Computed values

| Compound | Space group | System | Method | net spin moment [μ_B/atom] |
|---|---|---|---|---|
| cubic Co2AlSi | #225 | magnetic moments reversed on every other (110) plane | HSE06 hybrid DFT | 0.0 |
| Fe2PdNi5 | Pbam | -0.5% biaxial strain in the (001) plane | DFT (PBEsol) | 1.2 |